{"compound": "Ru at the Σ9 (221)[1-10] symmetric tilt grain boundary in fcc Ir", "system": "substituting on the most compressed Ir site, one solute atom per 0.89 nm²", "method": "r2SCAN", "remark": "this method missed its lab check", "energy change on moving the solute from a substitutional site in bulk Ir to the segregation site [eV]": 0.00}
{"compound": "W at the Ir/α-Al2O3 coincidence phase boundary, (111) plane of Ir against the Al-terminated (0001) plane of α-Al2O3", "system": "one solute atom per 0.77 nm², matched at 3:1 surface cells, rotated by 30°, Al2O3 strained by -1.1% and -1.1%", "method": "r2SCAN", "remark": "not checked against measurements; an idealized interface, with no sites tried inside the Al2O3; the cell's two interfaces act on each other across the thin layer", "solute segregation energy to the lowest-energy site from a substitutional site in bulk Ir (negative if bound) [eV]": -0.40}